Simulation summary

## hafnium molybdenum silicide (HfMoSi) [Pnma], (001) facet, 4.1 Å thick film
PBEsol results
WF: 4.4 eV

## ordered InSe₀.₅S₀.₅ [P3̄m1]
LDA results
average volume per atom: 27 Å³/atom

## zinc oxide (ZnO), (101̄0) surface slab, approximately 14 Å thick, with Mg on the outermost Zn sites
r2SCAN results
ionization energy: 5.3 eV

## tantalum arsenide (TaAs) [P6̄m2], (112̄0) facet, 11.8 Å thick film
PBE results
remark: doubtful: it includes the strain energy of another functional's geometry
surface energy per unit area: 2.0 J m-2